Computed values

1. ZnAlAsS [R3m, rhombohedral], (10-10) biaxial strain, ε = +1%: r²SCAN+D3(BJ) calculated band gap E_g 1.7 eV
2. PbSnSSe [R3m, rhombohedral], +2.4% biaxial strain parallel to (0001), zero out-of-plane strain: PBE0-1/3 (remark: doubtful: the cells may differ in a second way, such as a distortion that only some of them made, so their differences needn't come from the stated change) calculated band gap E_g 1.6 eV
3. Tl3VSe4 [I-43m]: r2SCAN calculated band gap E_g 1.8 eV
4. BeAg2TiS4 [I-42m, tetragonal], -1% uniaxial strain parallel to [100]: HSE06 calculated band gap E_g 2.0 eV
5. As2Se2IBr [Pm, monoclinic]: HSE06+D3(BJ) calculated band gap E_g 1.6 eV
6. Cu4ZrS4 [I-42m, tetragonal]: r²SCAN+SOC calculated band gap E_g 1.9 eV
7. B2PSb [R3m, rhombohedral], -1% uniaxial strain parallel to [11-20]: M06-SX calculated band gap E_g 0.8 eV
8. TiPdGe [P-62m], +0.5% uniaxial strain along [11-20]: r2SCAN calculated band gap E_g 0.0 eV
9. LaMgAg2In2 [P-3m1, trigonal], at the lattice parameters of SrMgAg2In2: HISS calculated band gap E_g 0.0 eV
10. Cs3K2AuSb2 [R-3m, rhombohedral], +2.4% biaxial strain parallel to (0001), zero out-of-plane strain: RS-DDH calculated band gap E_g 1.7 eV
11. magnesium monosulfide (MgS) [P4_2/mnm, tetragonal]: HSE06 calculated band gap E_g 4.5 eV
12. MgCdTe2 [P-4m2], +3% biaxial strain in the (001) plane: PBEsol calculated band gap E_g 1.2 eV
13. BaLaCu2Ge2 [P-3m1, trigonal]: MS2 calculated band gap E_g 0.0 eV
14. FrNa2AsS4 [I-42m], +0.75% biaxial strain in the (100) plane: r2SCAN calculated band gap E_g 2.5 eV
15. La3CuSnSe7 [P6_3, hexagonal], -1.5% uniaxial strain parallel to [11-20]: HSE06 calculated band gap E_g 2.2 eV
16. TeOBr2I2 [C2/m, monoclinic]: rMS-RPBEl calculated band gap E_g 0.0 eV
17. Pd5SiAs [P4/mmm, tetragonal]: PBEsol+DMFT calculated band gap E_g 0.0 eV
18. In2Ga4PSb5 [P3m1, trigonal], at the lattice parameters of In2Ga4PAs5: PBEsol calculated band gap E_g 0.0 eV
19. CsRbBi2F8 [C2, monoclinic]: r2SCAN calculated band gap E_g 5.2 eV
20. SrRu2GeAs [I4mm, tetragonal], (001) biaxial strain, ε = +2%: PBEsol calculated band gap E_g 0.0 eV
21. MgPtPd2 [P4/mmm, tetragonal]: HSE12s calculated band gap E_g 0.0 eV
22. Cu2CdSnTeS3 [Cm, monoclinic]: HISS calculated band gap E_g 1.5 eV
23. NiAs-type CoS [P63/mmc]: PBEsol calculated band gap E_g 0.0 eV
24. Ti2Tl [I4/mmm, tetragonal]: HSE06 calculated band gap E_g 0.0 eV
25. CaAl2C2 [P-3m1, trigonal]: OFR2 calculated band gap E_g 0.9 eV
26. Mg2CdO3 [P-3m1, trigonal], pressure: 2 GPa: GW (G₀W₀@r²SCAN) calculated band gap E_g 4.1 eV
27. SrCo2Ga2 [I4/mmm]: r2SCAN calculated band gap E_g 0.0 eV
28. ordered Sn0.5Ge0.5O2 [I-4m2, tetragonal], (001) biaxial strain, ε = -1%: r²SCAN0 calculated band gap E_g 4.4 eV
29. Pb2Ge3 [Imma, orthorhombic]: HISS+SOC calculated band gap E_g 0.0 eV
30. BaAu2SnSe4 [I222]: optB88-vdW calculated band gap E_g 0.7 eV
31. B3N2P [Imm2, orthorhombic], +3.6% biaxial strain parallel to (100), zero out-of-plane strain: r²SCANh calculated band gap E_g 1.2 eV
32. WIrCuAl3 [P2/m, monoclinic]: PBEsol+SOC calculated band gap E_g 0.0 eV